Calculated properties

Zr₄BN₃ (Pm3̄m); anisotropic Eliashberg theory in r2SCAN; anisotropic Migdal–Eliashberg critical temperature T_c (r²SCAN, SOC-corrected where applicable): 6.0 K